Simulation summary

We ran DFT-r2SCAN on Ba₃Pd₂In₃ in Cmcm and found that its small-sphere absorption in water over the 400–700 nm range is 27 μm²/μm³ and its small-sphere absorption in water over the 700–1350 nm range is 7.3 μm²/μm³.
We ran DFT-r2SCAN on CaPdCuAs2 in I-4m2 and found that its small-sphere absorption in water over the 400–700 nm range is 16 μm²/μm³ and its small-sphere absorption in water over the 700–1350 nm range is 8.6 μm²/μm³.
When zirconium ditelluride in C2/m is calculated with r²SCAN+rVV10, the small-sphere absorption in water over the 400–700 nm range is 8.9 μm²/μm³ and the small-sphere absorption in water over the 700–1350 nm range is 4.3 μm²/μm³.
When CuCoTiS₄ in Imma is calculated with DFT-r2SCAN, the small-sphere absorption in water over the 400–700 nm range is 14 μm²/μm³ and the small-sphere absorption in water over the 700–1350 nm range is 4.2 μm²/μm³.
When CaY₃Co in Pm3̄m is calculated with DFT-r2SCAN, the small-sphere absorption in water over the 400–700 nm range is 19 μm²/μm³ and the small-sphere absorption in water over the 700–1350 nm range is 6.4 μm²/μm³.
When PdAu3 in I4/mmm is calculated with DFT-r2SCAN, the small-sphere absorption in water over the 400–700 nm range is 22 μm²/μm³ and the small-sphere absorption in water over the 700–1350 nm range is 5.6 μm²/μm³.
When CaYNi₂Al₄ in Amm2 is calculated with DFT-r2SCAN, the small-sphere absorption in water over the 400–700 nm range is 18 μm²/μm³ and the small-sphere absorption in water over the 700–1350 nm range is 7.0 μm²/μm³.
When Zr₂CuP in Amm2 is calculated with DFT-r2SCAN, the small-sphere absorption in water over the 400–700 nm range is 13 μm²/μm³ and the small-sphere absorption in water over the 700–1350 nm range is 6.4 μm²/μm³.
We ran DFT-r2SCAN on Y₂Ir₂Al in C2/c and found that its small-sphere absorption in water over the 400–700 nm range is 15 μm²/μm³ and its small-sphere absorption in water over the 700–1350 nm range is 5.4 μm²/μm³.
When Ca3IrAg2 in Cmmm is calculated with DFT-r2SCAN, the small-sphere absorption in water over the 400–700 nm range is 34 μm²/μm³ and the small-sphere absorption in water over the 700–1350 nm range is 4.7 μm²/μm³.
When Mg6RhAu2 in P-3m1 is calculated with DFT-r2SCAN, the small-sphere absorption in water over the 400–700 nm range is 16 μm²/μm³ and the small-sphere absorption in water over the 700–1350 nm range is 4.4 μm²/μm³.
When AgAu₃ in Cmmm is calculated with DFT-r2SCAN, the small-sphere absorption in water over the 400–700 nm range is 35 μm²/μm³ and the small-sphere absorption in water over the 700–1350 nm range is 0.64 μm²/μm³.
We ran DFT-r2SCAN on Ca₂RhGa₆ in C2/m and found that its small-sphere absorption in water over the 400–700 nm range is 13 μm²/μm³ and its small-sphere absorption in water over the 700–1350 nm range is 3.8 μm²/μm³.
When Sr₃Zn₂Ga₃ in Cmcm is calculated with DFT-r2SCAN, the small-sphere absorption in water over the 400–700 nm range is 20 μm²/μm³ and the small-sphere absorption in water over the 700–1350 nm range is 6.4 μm²/μm³.
When Cu₂PtAl in F4̄3m is calculated with DFT-r2SCAN, the small-sphere absorption in water over the 400–700 nm range is 34 μm²/μm³ and the small-sphere absorption in water over the 700–1350 nm range is 1.2 μm²/μm³.
We ran DFT-r2SCAN on YPdSi in Pmmn and found that its small-sphere absorption in water over the 400–700 nm range is 15 μm²/μm³ and its small-sphere absorption in water over the 700–1350 nm range is 6.8 μm²/μm³.
We ran DFT-r2SCAN on Lu₃As₂Se in P3̄m1 and found that its small-sphere absorption in water over the 400–700 nm range is 7.0 μm²/μm³ and its small-sphere absorption in water over the 700–1350 nm range is 19 μm²/μm³.
We ran DFT-r2SCAN on PuRu₃B₂ in P6/mmm and found that its small-sphere absorption in water over the 400–700 nm range is 14 μm²/μm³ and its small-sphere absorption in water over the 700–1350 nm range is 4.6 μm²/μm³.
When V₃Mn₄Ge in Pmmm is calculated with DFT-r2SCAN, the small-sphere absorption in water over the 400–700 nm range is 10 μm²/μm³ and the small-sphere absorption in water over the 700–1350 nm range is 4.6 μm²/μm³.
When BaAgO₂ in P4/mmm is calculated with DFT-r2SCAN, the small-sphere absorption in water over the 400–700 nm range is 26 μm²/μm³ and the small-sphere absorption in water over the 700–1350 nm range is 15 μm²/μm³.
When Y2AgSn3 in Fmmm is calculated with DFT-r2SCAN, the small-sphere absorption in water over the 400–700 nm range is 14 μm²/μm³ and the small-sphere absorption in water over the 700–1350 nm range is 4.1 μm²/μm³.
When CaLa₃In₁₂ in P4/mmm is calculated with DFT-r2SCAN, the small-sphere absorption in water over the 400–700 nm range is 16 μm²/μm³ and the small-sphere absorption in water over the 700–1350 nm range is 2.9 μm²/μm³.
When Mg₂Al₃Si₂ in C2/m is calculated with DFT-r2SCAN, the small-sphere absorption in water over the 400–700 nm range is 8.3 μm²/μm³ and the small-sphere absorption in water over the 700–1350 nm range is 2.6 μm²/μm³.
We ran DFT-r2SCAN on Co3NiN in Pm-3m and found that its small-sphere absorption in water over the 400–700 nm range is 16 μm²/μm³ and its small-sphere absorption in water over the 700–1350 nm range is 5.5 μm²/μm³.